First-principles data

orthorhombic platinum monogermanide was studied in r2SCAN meta-GGA, where its density equals 13.54 g/cm³, its energy above competing phases equals -32 meV/atom, its cohesive energy equals 5.25 eV/atom and its states at Fermi level equals 0.24 per eV per atom.

Ca<sub>3</sub>N<sub>8</sub>NaNb<sub>4</sub> in R-3m, no. 166 was studied in r2SCAN meta-GGA, where its density equals 5.43 g/cm³, its energy above competing phases equals 10 meV/atom, its cohesive energy equals 5.75 eV/atom and its states at Fermi level equals 0.33 per eV per atom.

Within r2SCAN+rVV10, ordered Mg<sub>0.2</sub>Hg<sub>0.4</sub>Cd<sub>0.4</sub>Se in I-4m2, no. 119 is found to have a density of 6.17 g/cm³, an energy above competing phases of 19 meV/atom and a cohesive energy of 2.61 eV/atom.

Within r2SCAN+rVV10, As<sub>2</sub>Cs<sub>3</sub>In in P2<sub>1</sub>/c, no. 14 is found to have a density of 4.48 g/cm³, an energy above competing phases of 23 meV/atom and a cohesive energy of 2.46 eV/atom.